DFT results

Task: estimate the mBEEF result for substitutional barium on the magnesium site in MgVI4 [R-3m] (1 in every 4 substituted) (remark: doubtful: it includes the strain energy of another functional's geometry).
Answer: substitution energy -1.4 eV

Task: estimate the r2SCAN+rVV10 result for substitutional rhenium on the niobium site in A15 Nb3Si (1 in every 24 substituted).
Answer: substitution energy -0.3 eV

Q: What does r2SCAN+SOC give for substitutional hafnium on the tantalum site in TaNb3W3Mo [R3m] (1 in every 4 substituted)?
A: The substitution energy is 0.6 eV.

Q: What does GGA-PBEsol give for substitutional lithium on the zinc site (site 2 of 5) in CaYZn10 [Pmmm] (1 in every 20 substituted)?
A: The substitution energy is 0.0 eV.